Computed values

compound; system; method; remark; Hirshfeld charge on the W atom [e]; least positive Hirshfeld charge on one Cl atom [e]; most positive Hirshfeld charge on one Cl atom [e]; Hirshfeld charge on the diethylamido ligand [e]; Hirshfeld spin population on the W atom; lowest Hirshfeld spin population on one Cl atom
gaseous WCl5(NEt2)⁺; doublet, cation of: pentachloro(diethylamido)tungsten; ωB97X-D3(BJ); the ion is at best metastable; 0.62; -0.01; 0.05; 0.37; -0.01; -0.01